Computed values

1. Rb2KInIBr3 [Pm]: r²SCAN m_e* 0.61 m_e